At the r2SCAN+rVV10 level, Sr4GaSn3 [Pmm2] shows a net spin moment of 0.00 μB/atom.

At the r2SCAN level, intermetallic Zr3Rh [No. 121] (remark: the magnetic order is undecided) shows a net spin moment of 0.07 μB/atom.

According to HSE06, HgIn2O4 (mercury indium oxide) [No. 227] has a net spin moment of 0.00 μB/atom.

According to r2SCAN, Mn3Rh13 [Im-3m] has a net spin moment of 0.00 μB/atom.

According to r2SCANh, In2Sn3S7 (indium tin sulfide) [No. 11] has a net spin moment of 0.00 μB/atom.

According to PBEsol, intermetallic TiCu [No. 129] has a net spin moment of 0.00 μB/atom.

At the r2SCAN level, Co3Ge [P63/mmc] (remark: the magnetic order is undecided) shows a net spin moment of 1.09 μB/atom.

At the r2SCAN level, intermetallic LiAu3Cd [No. 15] shows a net spin moment of 0.00 μB/atom.

At the r2SCAN+U level, SrCaMnTiO6 [Pma2] shows a net spin moment of 0.00 μB/atom.

At the r2SCAN level, intermetallic Y2Sc3Rh2 [No. 15] shows a net spin moment of 0.00 μB/atom.

According to r2SCAN, KC2N3 [P21/c] has a net spin moment of 0.00 μB/atom.

At the optB86b-vdW level, Y2CH2 [No. 164] shows a net spin moment of 0.00 μB/atom.

According to r2SCAN, Co5Ir [C2/m] has a net spin moment of 1.75 μB/atom.

At the r2SCAN level, PdSnS [P213] shows a net spin moment of 0.00 μB/atom.

At the r2SCAN+U level, NaGdTi2O6 (sodium gadolinium titanium oxide) [No. 26] shows a net spin moment of 0.00 μB/atom.

According to r2SCAN+rVV10, Rb3BiO3 (rubidium bismuth oxide) [No. 198] has a net spin moment of 0.00 μB/atom.

At the PBE0 level, hexagonal dysprosium oxide (remark: 4f moments left out) shows a net spin moment of 0.00 μB/atom.

At the r2SCAN+U level, Mn5O8 [C2/m] shows a net spin moment of 0.00 μB/atom.

At the r2SCAN+U level, RbNa2CrO4 [P21/m] (remark: the magnetic order is undecided) shows a net spin moment of 0.12 μB/atom.

At the r2SCAN level, Bi2MnScO6 (bismuth manganese scandium oxide) [No. 15] shows a net spin moment of 0.00 μB/atom.

According to r2SCAN+U, Magnéli phase V5O9 has a net spin moment of 0.50 μB/atom.

At the r2SCAN level, Sc3CoSi2 (scandium cobalt silicide) [No. 62] (remark: the magnetic order is undecided) shows a net spin moment of 0.03 μB/atom.

At the vdW-DF-cx level, HfSb (hafnium antimonide) [No. 63] shows a net spin moment of 0.00 μB/atom.

According to r2SCAN, SrNiGe (strontium nickel germanide) [No. 62] has a net spin moment of 0.00 μB/atom.